DFT results

Q: What does transition-state theory on rev-vdW-DF2//r²SCAN+rVV10 give for the reaction SiH2I2 → SiHI2* + H* at a full inhibitor layer of aniline (bound by aniline → C6H6N* + ½ H2; 5.4 per nm²), less one molecule per cell, on clean Cu(111) (1.48 nm² supercell, gas pressure 10 Pa) (remark: not checked against measurements; assumes that the H is carried off; from a constrained structure, not a true saddle; the top may be a constrained point on the way into the layer; with estimated vibrations)?
A: The base-10 logarithm of the per-site net rate in s⁻¹ at 250 °C, assuming no competing reactions is -5.4, the base-10 logarithm of the per-site net rate in s⁻¹ at 400 °C, assuming no competing reactions is -4.4 and the base-10 logarithm of the per-site net rate in s⁻¹ at 550 °C, assuming no competing reactions is -3.7.

Task: estimate the r²SCAN+rVV10 result for the band of the bend of SiH bonded to three Si (2 modes per cell) at the reacting site before the step Si-H* + HfCl4 → Si-Cl* + HfHCl3 on H-terminated Si(100)-(2×1) (one H per dimer atom) (slab model with a cell area of 1.2 nm²) (remark: not checked against measurements; this method's intensities are noisy on Si and Ge, and weak ones by twofold or more).
Answer: IR band intensity per simulation cell (electric field along the surface normal) 0.9 km/mol

Task: estimate the RPBE//r²SCAN+rVV10 result for the etch step (*NH)2(*O)Si(OH) + HF(g) → (*NH)2(*O)SiF + H2O(g) (HF replacing OH) on non-crystalline Si2N2O with functional groups at areal densities of 1.7 nm⁻² (NH2), 3.4 nm⁻² (OH) and 3.4 nm⁻² (NH) (at the silicon atom that originally has 1.62 and 1.66 Å Si-O bonds and 1.70 and 1.73 Å Si-N bonds, losing the 1.62 Å bond, 1.18 nm² per cell) (remark: r2SCAN+rVV10 missed its lab check on barriers; its edge-sharing tetrahedra may be unusually reactive; one patch of a glass that a learned potential made; one site of one small amorphous model; the surface is metastable, as it has a lower form).
Answer: forward barrier from the adsorbed state 1.37 eV, ΔE‡ measured from the separated reactants 1.10 eV and reverse barrier from the adsorbed products 1.59 eV

Q: What does r²SCAN + one-dimensional multiphonon theory with HSE06 coupling give for Ir on Al's site in alpha-Al2O3 [R-3c] (net spin 2 μB at charge +2 and 1 μB at charge +1) (remark: such values missed their lab check badly, and real capture can be far faster)?
A: The direct MPE hole capture cross section at 300 K (initial charge +1) is 1.4e-19 cm².

Task: estimate the LAK + Boltzmann transport with a constant relaxation time result for Ta3Be2 [P4/mbm] (r2SCAN lattice parameters and atomic positions) (remark: the same calculation in r2SCAN missed its lab check on Hall coefficients for a constant mean free path).
Answer: low-field ordinary Hall constant at 295 K for a field applied along the a direction (positive if hole-like) 0.256 ×10⁻¹⁰ m³/C, ordinary Hall coefficient R0 in the low-field limit (T = 295 K, H ∥ c, negative for electrons) 1.91 ×10⁻¹⁰ m³/C and direction-averaged ordinary low-field Hall coefficient RH at 295 K (negative for electrons) 0.806 ×10⁻¹⁰ m³/C

Task: estimate the transition-state theory on ωB97M-V//r²SCAN+rVV10 with a CCSD(T) cluster correction result for the etch step (*Ge)2(*SiH)GeH + H2O(g) + H2O(g) → (*Ge)2(*SiH)Ge(OH) + H2(g) + H2O(g) (H2O replacing H, with a second H2O as the proton's relay) on Si0.5Ge0.5(100) (2×1) reconstruction with one H on each atom of the dimers (in-plane supercell area: 1.22 nm2) (remark: r2SCAN+rVV10 missed its lab check on barriers; one random arrangement of the alloy).
Answer: log10 of the rate coefficient in s⁻¹ for crossing the activation barrier from the adsorbed state, 25 °C -25.2, log10 of the rate coefficient in s⁻¹ for crossing the activation barrier from the adsorbed state, 250 °C -10.0 and log10 of the rate coefficient in s⁻¹ for crossing the activation barrier from the adsorbed state, 600 °C -2.0

Task: estimate the RPBE on rescaled PBEsol geometries result for a free-standing (100) nanofilm (thickness 0.78 nm) of platinum (Pt) [Fm-3m] (4 monolayers) (remark: not checked against measurements).
Answer: energy per atom relative to the bulk crystal at 0 K 0.393 eV per atom and (E − E_bulk)/A at 0 K (A the nominal surface area) 1.58 J/m^2

Task: estimate the RPBE//r²SCAN+rVV10 result for the reaction O-H* + O-Si(nPr)Cl2* → (O)2Si(nPr)Cl* + HCl (later ligand exchange; following O-H* + Si(nPr)Cl3 → O-Si(nPr)Cl2* + HCl; the grafted Si is bonded to one O of the surface) on amorphous SiO2 with a surface OH concentration of 4.1 per nm² (1.45 nm² simulation cell) (remark: not checked against measurements; one patch of a glass that a learned potential made).
Answer: energy change of reaction, final state = separated products 0.21 eV, ΔE_rxn (adsorbed products, before desorption) 0.12 eV and E_des of the gaseous product 0.09 eV

Q: What does PBE0-D3(BJ)//ωB97X-D3(BJ) give for the pre-reaction adduct for gas-phase formation of Hf(OSiH2OSiH2OH)I3 and HI from HfI4 and HOSiH2OSiH2OH (singlet; second reactant: a molecular model of a pair of neighbouring silanols; surface modeled: silica) (remark: not checked against measurements)?
A: The ΔH_298 with respect to the isolated reactants is -109.3 kJ mol⁻¹.

Q: What does a collision-limit estimate on ωB97M(2)//PBE0-D3(BJ) give for the gas-phase reaction PtF3 → PtF2 + F (remark: not checked against measurements; spin-orbit coupling is treated only roughly)?
A: The log10 of an upper bound on the high-pressure rate constant in s⁻¹ at 200 °C is -9.4, the log10 of an upper bound on the high-pressure rate constant in s⁻¹ at 300 °C is -5.1 and the log10 of an upper bound on the high-pressure rate constant in s⁻¹ at 400 °C is -2.0.

Task: estimate the r2SCAN result for a free-standing (111) nanofilm (thickness 1.11 nm) of iridium (Ir) [Fm-3m] (slab of 5 atomic layers, ordered F adlayer (7.8 atoms/nm²) on the top surface, 300 K, transport along [10-1], projected onto atomic spheres).
Answer: fraction of the ballistic conductance carried by the adsorbed F atoms 1.6 %, proportion of the total ballistic conductance G_bal in atomic plane 1, counting from the top 20.5 %, proportion of the total ballistic conductance G_bal in atomic plane 2, counting from the top 17.5 %, proportion of the total ballistic conductance G_bal in atomic plane 3, counting from the top 16.3 %, proportion of the total ballistic conductance G_bal in atomic plane 4, counting from the top 20.8 % and proportion of the total ballistic conductance G_bal in atomic plane 5, counting from the top 23.3 %

Q: What does RPBE give for the Σ3 (112)[1-10] symmetric tilt CSL boundary in CsCl-type RuAl with Ru substituted by Ag (one impurity atom per 0.87 nm²) (remark: not checked against measurements)?
A: The solute segregation energy to the energetically preferred site from a substitutional site in bulk RuAl (negative if bound) is -0.08 eV.

Q: What does LDA + Kubo-Greenwood on PBEsol geometries give for a random distribution of silicon vacancies in titanium monosilicide (TiSi) [Pnma] (3.1 defects per 100 lattice sites, i.e. 6% of the Si sublattice, static lattice, directionally averaged) (remark: not checked against measurements; may be somewhat high, as the method gives the perfect crystal a resistivity too; the host has few or slow carriers, so it may be off severalfold)?
A: The ρ0 is 141 micro-ohm cm and the residual resistivity per unit defect concentration is 45 μΩ cm per % of sites.

Task: estimate the ωB97M-V/SMD//B3LYP-D4 with 12 explicit outer waters plus a DLPNO-CCSD(T) correction found without them result for the aqueous equilibrium [Sb(OH)4]⁻ + C6H6O2 ⇌ [Sb(C6H4O2)(OH)2]⁻ + 2 H2O (ligand, in any protonation state: catecholate) (remark: not checked against measurements, and ωB97M-V/SMD's mean absolute error on binding constants is 1.8 log units).
Answer: log_10 K (25 °C) 10.0

Q: What does ωB97M-V//ωB97X-D3(BJ) give for the gas-phase dissociation Nb(NtBu)F2⁻ → NbF2⁻ + NtBu (remark: not checked against measurements)?
A: The ΔE_diss(0 K) is 5.26 eV.

Q: What does r²SCAN+rVV10 give for the reaction Si-O + H2O → Si-OH + H-O of one molecule with one Si-O bond in organosilicate glass (SiCOH) with 25% of its bridges as Si-CH2-Si (Si32C16O48H32 model) (one site chosen for a low-lying TS, d(Si–O) = 1.63 Å, ∠Si–O–Si = 134°, 4 O on the attacked Si, 2 Si on the leaving O) (remark: this method missed its lab check on reaction energies; the glass is a bond-switching model)?
A: The G(products) − G(reactants) at 25 °C with each gas at 1 bar is 0.56 eV, the G(products) − G(reactants) at 400 °C with each gas at 1 bar is 1.16 eV and the G(products) − G(reactants) at 900 °C with each gas at 1 bar is 1.92 eV.

Task: estimate the harmonic transition-state theory on optB88-vdW//rev-vdW-DF2 result for the reaction MoO(acac)2(OH)* → MoO(acac)2* + OH* on Mo(321) (acac: acetylacetonate) (remark: the same calculation in rev-vdW-DF2 missed its lab check on barriers).
Answer: log10 kf(200 °C) in s⁻¹ 10.8, log10 kf(300 °C) in s⁻¹ 11.1, log10 kf(400 °C) in s⁻¹ 11.3 and base-10 logarithm of the per-site reverse rate constant in s⁻¹ at 300 °C and unit coverages 4.6

Task: estimate the HSE06 result for monoclinic (P21/c) Hf0.5Zr0.5O2 with Al on 18.8% of the cation sites and compensating vacancies on 4.69% of the O sites (stress-free, one quasi-random Hf13Zr13Al6O61 cell) (remark: not checked against measurements).
Answer: ε∞ (mean) 4.14

Task: estimate the PBEsol + defect scattering theory result for interstitial Al in Cu3Al [Pmmn] (with the a axis shorter than b) (remark: not checked against measurements; may not be converged with the cell's size; a host atom left its site as it relaxed; may depend on the cell's size; another form has nearly the same energy).
Answer: isotropic average of the dilute-limit defect resistivity per at.% 8.48 μΩ cm per at.%

Q: What does r2SCAN give for La- and Ta-codoped o-Hf0.5Zr0.5O2 (Pca2₁), La at 6.25% and Ta at 6.25% of the cation sublattice (fully relaxed, single Hf14Zr14La2Ta2O64 SQS) (remark: not checked against measurements)?
A: The cell parameter a is 5.291 Å, the b-axis lattice constant is 5.089 Å and the c lattice parameter is 5.113 Å.

Task: estimate the r²SCAN+rVV10//rev-vdW-DF2 result for NHN(ads) → NH(ads) + N(ads) on the Rh(111) surface (remark: the same calculation in rev-vdW-DF2 missed its lab check; the slab's lower magnetic state isn't used).
Answer: Ea from the adsorbed reactant 1.00 eV

Task: estimate the r²SCAN+rVV10 result for TiO2:Al,F (rutile, 1 Al_Ti + 1 F_O in 8 f.u.) (most stable configuration found, (101)-oriented film pseudomorphic on SnO2, P1 symmetry, axes of the ideal rutile cell) (remark: not checked against measurements; for one orientation of the dopants; the cell is polar, so this may be a frozen ferroelectric's response; undoped rutile TiO2 comes out much too soft; includes local shifts around the defects).
Answer: ionic polarisation (point-charge model, formal valences) 22.6 μC/cm2

Q: What does rev-vdW-DF2 give for the reaction CHCHCHCHCCCHCH* → CHCHCCCHCH* + C2H2* on Si-terminated IrSi(011) (axes b < a < c) (remark: not checked against measurements)?
A: The ΔE of reaction with adsorbates at infinite separation is -0.13 eV.

Q: What does r²SCAN+rVV10 give for one HF molecule in glassy phosphosilicate network of composition Si32P4O74 with 0.125 P atoms per Si (at the bottleneck in one periodic cell, closest contact 1.96 Å between H of the gas and O of the glass, opening centred 2.12 Å from the nearest atom of the undisturbed structure) (remark: the glass is a bond-switching model; a lower path may be missing)?
A: The site-to-site jump distance across the barrier is 1.2 Å, the largest shift in position of a glass atom from before to after the hop is 0.4 Å, the single-hop migration barrier from the shallower site (coarser settings) is 0.04 eV and the single-jump Ea from the more stable side (coarser settings) is 0.61 eV.